Calculated properties

When RuSi2Zr6 [P-62m, no. 189] is calculated with DFT (r2SCAN), the unscreened plasma energy of the conduction electrons is 3.17 eV, the unscreened plasma energy (minimum over polarisation directions) is 2.59 eV, the energy of the lowest plasmon mode is 17.30 eV, the Q_LSP (−ε′/ε″) at 633 nm is 0.07, the total solar absorptance of an opaque surface is 40 % and the daylight transmission at 10 nm thickness is 23 %.
When Ni5Si2 [Cccm, no. 66] is calculated with DFT (r2SCAN), the unscreened plasma energy of the conduction electrons is 2.99 eV, the unscreened plasma energy (minimum over polarisation directions) is 2.34 eV, the energy of the lowest plasmon mode is 19.68 eV, the Q_LSP (−ε′/ε″) at 633 nm is 0.18, the total solar absorptance of an opaque surface is 39 % and the daylight transmission at 10 nm thickness is 25 %.
When GaHf5Sb3 [P63/mcm, no. 193] is calculated with DFT (r2SCAN), the unscreened plasma energy of the conduction electrons is 2.41 eV, the unscreened plasma energy (minimum over polarisation directions) is 2.27 eV, the energy of the lowest plasmon mode is 18.51 eV, the Q_LSP (−ε′/ε″) at 633 nm is 0.07, the total solar absorptance of an opaque surface is 42 % and the daylight transmission at 10 nm thickness is 23 %.
When AgAu5Mg2 [I4/mmm, no. 139] is calculated with DFT (r2SCAN), the unscreened plasma energy of the conduction electrons is 7.74 eV, the unscreened plasma energy (minimum over polarisation directions) is 7.53 eV, the Q_LSP (−ε′/ε″) at 633 nm is 1.7, the total solar absorptance of an opaque surface is 20 %, the daylight transmission at 10 nm thickness is 40 % and the width of the hyperbolic region is 0.00 eV.
We ran DFT (r2SCAN) on B4NiZr [Pbam, no. 55] and found that its unscreened plasma energy of the conduction electrons is 3.04 eV, its unscreened plasma energy (minimum over polarisation directions) is 2.62 eV, its energy of the lowest plasmon mode is 21.72 eV, its total solar absorptance of an opaque surface is 48 %, its daylight transmission at 10 nm thickness is 31 % and its width of the hyperbolic region is 0.00 eV.
When Al5La2Pt3 [Ibam, no. 72] is calculated with DFT (r2SCAN), the unscreened plasma energy of the conduction electrons is 2.43 eV, the unscreened plasma energy (minimum over polarisation directions) is 1.99 eV, the energy of the lowest plasmon mode is 14.23 eV, the total solar absorptance of an opaque surface is 45 %, the daylight transmission at 10 nm thickness is 30 % and the width of the hyperbolic region is 0.00 eV.
We ran DFT (r2SCAN) on CaMg14Zr [P-6m2, no. 187] and found that its unscreened plasma energy of the conduction electrons is 3.55 eV, its unscreened plasma energy (minimum over polarisation directions) is 3.11 eV, its energy of the lowest plasmon mode is 11.10 eV, its Q_LSP (−ε′/ε″) at 633 nm is 1.2, its total solar absorptance of an opaque surface is 22 % and its daylight transmission at 10 nm thickness is 24 %.
We ran DFT (r2SCAN) on AlHfPt3 [C2/m, no. 12] and found that its unscreened plasma energy of the conduction electrons is 3.85 eV, its unscreened plasma energy (minimum over polarisation directions) is 3.08 eV, its energy of the lowest plasmon mode is 14.77 eV, its total solar absorptance of an opaque surface is 46 %, its daylight transmission at 10 nm thickness is 25 % and its width of the hyperbolic region is 0.00 eV.
We ran DFT (r2SCAN) on Sc4CuZn2Ga [R-3m] and found that its unscreened plasma energy of the conduction electrons is 3.92 eV, its energy of the lowest plasmon mode is 13.53 eV, its total solar absorptance of an opaque surface is 49 %, its daylight transmission at 10 nm thickness is 29 %, its width of the hyperbolic region is 0.00 eV and its average interband contribution to Im(ε) in the 800–2500 nm range is 11.
We ran r²SCAN+U on Mn2O9ScSr3 [P-3m1, no. 164] and found that its unscreened plasma energy of the conduction electrons is 1.68 eV, its unscreened plasma energy (minimum over polarisation directions) is 1.46 eV, its energy of the lowest plasmon mode is 0.94 eV, its transparency bandwidth above the plasmon resonance is 1.34 eV, its total solar absorptance of an opaque surface is 80 % and its daylight transmission at 10 nm thickness is 81 %.
When Co3GaZr3 [Cmcm, no. 63] is calculated with DFT (r2SCAN), the unscreened plasma energy of the conduction electrons is 3.35 eV, the unscreened plasma energy (minimum over polarisation directions) is 2.43 eV, the energy of the lowest plasmon mode is 15.70 eV, the total solar absorptance of an opaque surface is 39 %, the daylight transmission at 10 nm thickness is 17 % and the width of the hyperbolic region is 0.00 eV.
When Au2BiGe2 [I4/mmm, no. 139] is calculated with DFT (r2SCAN), the unscreened plasma energy of the conduction electrons is 5.89 eV, the unscreened plasma energy (minimum over polarisation directions) is 4.01 eV, the energy of the lowest plasmon mode is 14.51 eV, the Q_LSP (−ε′/ε″) at 633 nm is 0.44, the total solar absorptance of an opaque surface is 25 % and the daylight transmission at 10 nm thickness is 12 %.
When GaMg4Ni [I4/mcm, no. 140] is calculated with DFT (r2SCAN), the unscreened plasma energy of the conduction electrons is 5.58 eV, the unscreened plasma energy (minimum over polarisation directions) is 5.19 eV, the energy of the lowest plasmon mode is 12.44 eV, the Q_LSP (−ε′/ε″) at 633 nm is 0.82, the total solar absorptance of an opaque surface is 27 % and the daylight transmission at 10 nm thickness is 23 %.
When Ir6ScZr [P4/mmm, no. 123] is calculated with DFT (r2SCAN), the unscreened plasma energy of the conduction electrons is 5.95 eV, the unscreened plasma energy (minimum over polarisation directions) is 5.69 eV, the energy of the lowest plasmon mode is 13.32 eV, the Q_LSP (−ε′/ε″) at 633 nm is 0.12, the total solar absorptance of an opaque surface is 35 % and the daylight transmission at 10 nm thickness is 20 %.
We ran DFT (r2SCAN) on Ti2Ni-type Mg2Pd and found that its unscreened plasma energy of the conduction electrons is 4.45 eV, its Q_LSP (−ε′/ε″) at 633 nm is 1.2, its total solar absorptance of an opaque surface is 24 %, its daylight transmission at 10 nm thickness is 36 % and its average interband contribution to Im(ε) in the 800–2500 nm range is 40.
When Sr2CaAg6 [P6/mmm] is calculated with DFT (r2SCAN), the unscreened plasma energy of the conduction electrons is 5.21 eV, the unscreened plasma energy (minimum over polarisation directions) is 4.37 eV, the energy of the lowest plasmon mode is 4.04 eV, the transparency bandwidth above the plasmon resonance is 0.00 eV, the Q_LSP (−ε′/ε″) at 633 nm is 0.82 and the total solar absorptance of an opaque surface is 33 %.